We ran hybrid DFT (HSE06) on Ga$_{2}$InB$_{2}$Sb$_{5}$ in R3m, rhombohedral (remark: doubtful) and found that its calculated min. direct gap is 0.281 eV. When the (100) surface of Ba2HgPSb in P21/m (7.6 Å film) is calculated with hybrid DFT (HSE06), the calculated min. direct gap is 1.033 eV. We ran hybrid DFT (HSE06) on a (100)-cut slab of CdRb$_{2}$F$_{2}$Cl$_{2}$ (thickness ≈ 9 Å, indices referred to the ordered cell, Zn substituted for the outermost Cd) and found that its calculated min. direct gap is 5.354 eV. When the (11-20) surface of Cs2K2HgSb2 in R-3m (12.2 Å film) is calculated with DFT-LDA, the calculated min. direct gap is 0.632 eV. When a (100)-oriented ordered Sn$_{0.25}$Ge$_{0.75}$ surface in P2/m, monoclinic (slab thickness 6.8 Å, H-passivated) is calculated with WC (remark: doubtful: the gap is so narrow that the bands may be crossed or inverted), the calculated min. direct gap is 0.142 eV. When a (001)-oriented surface of rubidium sodium cadmium oxide (RbNaCdO$_{2}$) in C2/c, monoclinic (thickness t = 7.2 Å) is calculated with HSE12s, the calculated min. direct gap is 2.701 eV. We ran DFT (r2SCAN) on a (001)-oriented surface of indium gallium telluride (InGaTe$_{3}$) in P2$_{1}$/c, monoclinic (thickness t = 11.0 Å) and found that its calculated min. direct gap is 1.124 eV. We ran HLE17 on a freestanding sheet of tantalum tungsten molybdenum oxide (Ta$_{2}$WMoO$_{11}$) in R3m, rhombohedral (number of layers: 2) and found that its calculated min. direct gap is 2.814 eV. We ran DFT-LDA on a (010)-oriented ordered In$_{0.8}$Ga$_{0.2}$As$_{0.2}$Sb$_{0.8}$ surface in Imm2, orthorhombic (thickness t = 9.0 Å) and found that its calculated min. direct gap is 0.453 eV. We ran HSE12s on the (001) surface of K2Ag2GeS4 in Fddd (5.2 Å film) and found that its calculated min. direct gap is 3.625 eV. We ran DFT (r2SCAN) on a (11$\bar{2}$0)-oriented ordered Mg$_{0.2}$Cd$_{0.6}$Zn$_{0.2}$Te surface in R3m, rhombohedral (thickness t = 6.8 Å) and found that its calculated min. direct gap is 2.123 eV. When Bi$_{2}$STeI$_{2}$ in Pm, monoclinic is calculated with HISS+SOC, the calculated min. direct gap is 1.237 eV and the reciprocal of the direction-averaged inverse hole effective mass is 1.308 mₑ. When a (010)-oriented Mg$_{3}$Se$_{2}$Te surface in Cc, monoclinic (thickness t = 6.5 Å) is calculated with DFT (r2SCAN), the calculated min. direct gap is 3.051 eV. When a (11$\bar{2}$0)-oriented ordered Sn$_{0.2}$Ge$_{0.8}$S$_{0.2}$Se$_{0.8}$ surface in R3m, rhombohedral (thickness t = 7.9 Å) is calculated with HISS, the calculated min. direct gap is 1.586 eV. When a (010)-oriented anticotunnite lithium oxide surface (thickness t = 4.6 Å) is calculated with hybrid DFT (HSE06), the calculated min. direct gap is 3.700 eV. We ran hybrid DFT (HSE06) on the (110) surface of Cd2OS in I-42d (3.9 Å film) and found that its calculated min. direct gap is 2.939 eV. When a sheet of LuOBr in R-3m (1 layer) is calculated with HSE06+D3, the calculated min. direct gap is 5.294 eV. We ran DFT (PBEsol) on the (001) surface of ScCuSSe in C2/m (11.7 Å film) and found that its calculated min. direct gap is 0.958 eV. When a (010)-oriented Al$_{2}$Si$_{2}$O$_{7}$ surface in P2$_{1}$/c, monoclinic (thickness t = 9.3 Å) is calculated with MS0, the calculated min. direct gap is 4.811 eV. We ran DFT (PBEsol) on a (001)-oriented BaTeS$_{3}$ surface in Pnma, orthorhombic (thickness t = 11.0 Å) and found that its calculated min. direct gap is 1.981 eV. We ran r2SCAN+rVV10 on a freestanding sheet of PtS$_{2}$Cl$_{2}$ in C2/m, monoclinic (1-layer-thick film) and found that its calculated min. direct gap is 0.878 eV. We ran v2-sregTM on a (100)-oriented surface of AgAlO$_{2}$ (silver aluminate) in Pna2$_{1}$, orthorhombic (thickness t = 13.4 Å) and found that its calculated min. direct gap is 1.142 eV. When a (010)-oriented In$_{3}$AsS$_{3}$ surface in Cm, monoclinic (thickness t = 10.1 Å) is calculated with HSE03, the calculated min. direct gap is 1.855 eV. When a (010)-oriented surface of strontium zirconium tin oxide (Sr$_{2}$ZrSnO$_{6}$) in P2$_{1}$/c, monoclinic (thickness t = 11.5 Å) is calculated with hybrid DFT (HSE06), the calculated min. direct gap is 4.303 eV.